First-principles data

[LDA] Cd7S6Se (P1), point defect In_Cd (site 4 of 7), 1 of 14 replaced (remark: doubtful: it includes the strain energy of another functional's geometry): substitution energy = 0.73 eV
[PET-OMat-S (machine-learned potential)] ZnSb2 (P43212), point defect Cd_Zn, 1 of 8 replaced: substitution energy = 0.14 eV
[rMS-RPBEl] Tl2Pb2Se3 (P-1), point defect Bi_Pb, 1 of 8 replaced (remark: doubtful: it includes the strain energy of another functional's geometry): substitution energy = 0.85 eV
[PBEsol] Cd5Zn2Se7 (R3m), point defect Te_Se (site 3 of 7), 1 of 21 replaced: substitution energy = 0.33 eV
[LDA] Mg4STe3 (Pmm2), point defect Cl_S, 1 of 4 replaced (remark: doubtful: it includes the strain energy of another functional's geometry): substitution energy = 1.09 eV
[r²SCAN] Hg4S3Se (P3m1), Sb substituting for Se (site 2 of 2), 1 in 6: substitution energy = 1.40 eV
[HSE06] zinc-blende BeS (F-43m), Sb substituting for S, 1 in 27 (remark: doubtful: it includes the strain energy of another functional's geometry): substitution energy = 5.16 eV
[LDA] Ga2PAs (P1), Sn substituting for Ga (site 3 of 4), under +2% of biaxial strain in the (010) plane ({110} on the underlying cubic axes), 1 in 16 (remark: doubtful: it includes the strain energy of another functional's geometry): substitution energy = 1.32 eV
[PBEsol] Hg4Zn3Te7 (Cm), point defect Al_Hg (site 4 of 4), 1 of 12 replaced (remark: doubtful): substitution energy = -0.08 eV
[PBEsol] Zr2Ta3Ge4 (P21/c), Nb substituting for Ta (14-fold site), 1 in 12: substitution energy = -0.24 eV
[LDA] Ge4SiC (I-4m2), point defect Sb_Ge (next to 2 C and 2 Ge), 1 of 20 replaced: substitution energy = 0.93 eV
[r2SCAN+D3(BJ)] Ag3AsS4 (I-42m), Bi substituting for S, 1 in 32: substitution energy = 1.35 eV
[rev-vdW-DF2] 211 MAX phase Nb2AlC, point defect Au_Al, 1 of 8 replaced (remark: doubtful: it includes the strain energy of another functional's geometry): substitution energy = 0.61 eV
[PET-MAD-S 1.6 (machine-learned potential)] Y5Pd4In (P4/mmm), Sr substituting for Y (14-fold site), 1 in 20: substitution energy = 0.69 eV
[r²SCAN] BiSbAs2 (R3m), point defect Sn_Sb, 1 of 7 replaced (remark: doubtful: it includes the strain energy of another functional's geometry): substitution energy = -0.20 eV
[PET-OMat-S (machine-learned potential)] Hf3S4Te2 (P3m1), point defect Ta_Hf (site 2 of 3), 1 of 12 replaced (remark: doubtful: it includes the strain energy of another functional's geometry): substitution energy = 2.25 eV
[r²SCAN] Pd3Au4Bi (I4/mmm), point defect Ag_Pd (next to 8 Au and 4 Pd), 1 of 15 replaced: substitution energy = 0.03 eV
[r²SCAN] TaSe2 (P-6m2), point defect Ga_Ta (site 3 of 3), 1 of 12 replaced (remark: doubtful: it includes the strain energy of another functional's geometry): substitution energy = 2.66 eV
[rev-vdW-DF2] Ga4Al3Sb7 (R3), Cd substituting for Ga (site 2 of 2), 1 in 8 (remark: doubtful: it includes the strain energy of another functional's geometry): substitution energy = 0.72 eV
[r2SCAN+SOC] fcc Pd, point defect As_Pd, 1 of 27 replaced: substitution energy = -1.18 eV
[HSE06] Cu2ZnSiS4 (Pmn21), Cd substituting for Zn, 1 in 4: substitution energy = 0.39 eV
[r²SCAN] Sc4InAlN6 (P3m1), Sn substituting for In, 1 in 4 (remark: doubtful): substitution energy = 0.60 eV
[r²SCAN] stannite Cu2ZnSiTe4 (I-42m), In substituting for Si, 1 in 4: substitution energy = -0.79 eV
[PBEsol] MgZnGa (P-6m2), point defect In_Zn, 1 of 12 replaced (remark: doubtful: the cell's symmetry or starting geometry may have kept it from a lower structure): substitution energy = 0.30 eV
[PBEsol] NaRhSe2 (R-3m), point defect Ni_Rh, 1 of 7 replaced: substitution energy = 0.74 eV
[r²SCAN] Hf2TiInC (P2/m), point defect Cd_In, 1 of 6 replaced: substitution energy = 0.36 eV
[r2SCAN+rVV10] Mn13Si3 (Pm-3m), point defect Fe_Mn (site 2 of 4), 1 of 26 replaced (remark: doubtful: the run may have ended in a false, metastable or unconverged electronic or spin state): substitution energy = -0.53 eV
[r2SCAN+SOC] NbMoCoAl9 (P312), Ag substituting for Al (site 3 of 4), 1 in 27: substitution energy = 1.28 eV
[optPBE-vdW] Pd7SnP2 (Fmmm), point defect Au_Pd (12-fold site), 1 of 21 replaced: substitution energy = 0.80 eV
[PBEsol] LaIrAl2 (R3m), point defect Ni_Ir, 1 of 16 replaced: substitution energy = 0.97 eV
[LDA] TiSn4S2Se8 (P3m1), Cl substituting for S (site 2 of 2), 1 in 6 (remark: doubtful: it includes the strain energy of another functional's geometry): substitution energy = -0.47 eV
[MACE-MPA-0 (machine-learned potential)] Fe6Co3Pt4Ni3 (Cmmm), point defect Cr_Fe (next to 2 Co, 4 Fe, 2 Ni and 4 Pt), 1 of 12 replaced: substitution energy = 0.26 eV